| compound | space group | system | functional | remark | result |
|---|---|---|---|---|---|
| m-hafnia | - | H–C complex (H_i–C_O), at the O site with 4 Hf neighbors (average distance 2.20 Å), spin moment 1 μB in the 0 charge state and 0 μB in the -1 charge state, with the 0 charge state in a metastable structure | HSE06 hybrid DFT | one charge is never the lowest (negative U); such values missed their lab check | PL FWHM (0 K, electron capture, initial charge 0) 0.52 eV |
| β-silicon nitride | P6_3/m | Re replacing Si (ReSi), total magnetic moment 0 μB for q = -3 and 1 μB for q = -4 | DD-r2SCAN | one charge is never the lowest (negative U); an unsure charge correction; such values missed their lab check | spectral width of the emission at T = 0 K (h⁺ capture, initial q = -4) 0.49 eV |